Na4AgCl5 (I4/m), temperature: 250
functional: Boltzmann equation in PET-MAD, on a structure that the potential relaxed and DFT didn't
share of the lattice thermal conductivity that is tunnelling between modes at 250 K by the Boltzmann equation in a learned potential: 22 %
share of the heat-carrying phonons' scattering that is by four-phonon collisions at 250 K by the Boltzmann equation in a learned potential: 16 %
free path beyond which half of the heat is carried at 250 K by the Boltzmann equation in a learned potential: 6.4 nm